rhombohedral BaB2GeO6 [#148], S atom occupying an O lattice site (S_O), 1/24 substitution; r2SCAN+rVV10; substitution energy: 4.06 eV
TaIrGe [F-43m], Co substituting for Ir, 1 in 8; DFT-r2SCAN; substitution energy: 0.93 eV
spinel Cr2HgO4, Zn atom occupying a Hg lattice site (Zn_Hg), 1/4 substitution; DFT-r2SCAN; substitution energy: -2.77 eV
triclinic AuSb2S2 [#2], Cd atom occupying an Au lattice site (Cd_Au), 1/6 substitution; MACE-MPA-0 (machine-learned potential) (remark: doubtful: it includes the strain energy of another functional's geometry); substitution energy: 0.34 eV
HfRuCo2B [P2/m], Ir substituting for Ru, 1 in 6; MACE-MPA-0 (machine-learned potential); substitution energy: -0.33 eV
monoclinic Sr2GeO4 [#14], Rb atom occupying a Sr lattice site (Rb_Sr) (8-fold site), 1/8 substitution; DFT-r2SCAN; substitution energy: 5.27 eV
trigonal FeZr6Sb2 [#157], Hf atom occupying a Zr lattice site (Hf_Zr) (14-fold site), 1/18 substitution; r2SCAN+SOC (remark: doubtful: it includes the strain energy of another functional's geometry); substitution energy: 0.03 eV
MoSi2-type Au2Al [I4/mmm], As substituting for Al, 1 in 9; PET-OMat-S (machine-learned potential); substitution energy: 1.71 eV
monoclinic SiO2 [#12], Li atom occupying a Si lattice site (Li_Si) (site 1 of 2), 1/12 substitution; DFT-r2SCAN; substitution energy: 10.16 eV
hexagonal Al9Ni2Ba [#191], Fe atom occupying an Al lattice site (Fe_Al) (2-fold site), 1/18 substitution; DFT (LDA) (remark: doubtful: it includes the strain energy of another functional's geometry); substitution energy: 0.83 eV
ZrNbSi2As2 [P4mm], W substituting for Zr, 1 in 4; PET-MAD-S 1.6 (machine-learned potential); substitution energy: 2.11 eV
FeB-type TiSi [Pnma], Cd substituting for Si, 1 in 16; DFT-PBEsol; substitution energy: 2.71 eV
tetragonal Zn2Ni6N [#123], In atom occupying a Zn lattice site (In_Zn), 1/8 substitution; vdW-DF3-opt1 (remark: doubtful: it includes the strain energy of another functional's geometry); substitution energy: 0.37 eV
tetragonal MgGeN2 [#122], As atom occupying a N lattice site (As_N), 1/20 substitution; PET-OMat-S (machine-learned potential); substitution energy: 2.92 eV
c-Zr3N4 [#220], Re atom occupying a Zr lattice site (Re_Zr), 1/12 substitution; MACE-MPA-0+D3(BJ) (machine-learned potential); substitution energy: 4.75 eV
rhombohedral TiW2Si2C5 [#160], In atom occupying a Si lattice site (In_Si) (site 2 of 2), 1/8 substitution; PET-OMat-S (machine-learned potential); substitution energy: 2.33 eV
B2 AlRh, Pb atom occupying a Rh lattice site (Pb_Rh), 1/16 substitution; PET-OMat-S (machine-learned potential); substitution energy: 5.57 eV
Rb2Co2NiS4 [Fmmm], Fe substituting for Ni, 1 in 4; r2SCAN+rVV10 (remark: doubtful: it includes the strain energy of another functional's geometry); substitution energy: 0.25 eV
NaBTiO4 [I-4], Zn substituting for B, 1 in 5; DFT-r2SCAN; substitution energy: 5.20 eV
HfTeSe4, Br atom occupying a Se lattice site (Br_Se) (next to 2 Hf and 1 Te) in a sheet, 1/24 substitution; DFT-PBEsol (remark: doubtful); substitution energy: -0.03 eV
tetragonal RhYBC [#129], Si atom occupying a C lattice site (Si_C), 1/8 substitution; TM (remark: doubtful: it includes the strain energy of another functional's geometry); substitution energy: 0.06 eV
monoclinic AlScY2O6 [#14], La atom occupying an Y lattice site (La_Y), 1/8 substitution; DFT-HSE06; substitution energy: 0.52 eV
orthorhombic SnIr4Sr2Sb3 [#21], Cd atom occupying a Sb lattice site (Cd_Sb) (5-fold site), 1/9 substitution; DFT (LDA) (remark: doubtful: it includes the strain energy of another functional's geometry); substitution energy: 1.61 eV
cubic In2Au [#225], Si atom occupying an Au lattice site (Si_Au), 1/8 substitution; MS1 (remark: doubtful: it includes the strain energy of another functional's geometry); substitution energy: 2.04 eV
Nb2V3Fe [R-3m], Mn substituting for Fe, 1 in 4; MS-B86bl (remark: doubtful: it includes the strain energy of another functional's geometry); substitution energy: -0.18 eV
monoclinic wolframite-type WCuO4, Y atom occupying a W lattice site (Y_W), 1/4 substitution; DFT-PBEsol (remark: not the ground state; doubtful: two programs disagree under PBEsol); substitution energy: 0.50 eV
Np2Pd2In [P4/mbm], Sn substituting for In, 1 in 6; PET-OMat-S (machine-learned potential) (remark: not the ground state); substitution energy: -0.38 eV
Co5Pd3 [I4/mmm], Ni substituting for Co (next to 8 Co and 4 Pd), 1 in 20; DFT-PBEsol; substitution energy: -0.06 eV
monoclinic Sn3Ge7Si2 [#8], As atom occupying a Ge lattice site (As_Ge) (site 3 of 7), 1/21 substitution; AM05 (remark: doubtful: it includes the strain energy of another functional's geometry); substitution energy: 0.37 eV
orthorhombic Al2Mg [#70], Ge atom occupying an Al lattice site (Ge_Al) (next to 8 Al and 4 Mg), 1/16 substitution; DFT-r2SCAN; substitution energy: 0.22 eV
TaVCrC2 [R3m], Si substituting for C (next to 3 Ta and 3 V), 1 in 14; DFT-r2SCAN; substitution energy: 3.72 eV
tetragonal Mn3N2 [#123], C atom occupying a N lattice site (C_N), 1/16 substitution; DFT-PBEsol; substitution energy: 1.24 eV